Computed values

We ran DFT (LDA) on rocksalt zirconium carbide and found that its density of states within about 0.2 eV of the Fermi level is 0.157 states/eV per atom and its mean Fermi velocity is 5.543 10⁵ m/s.